DFT results

Formula	Space group	System	Method	Slab thickness between the outermost non-H nuclei [angstrom]	Minimum interatomic distance excluding H atoms [angstrom]
orthorhombic ordered Si0.5Sn0.5	#25	(100) surface plane, 10.5 Å film, hydrogen-capped	PBEsol	8.619	2.345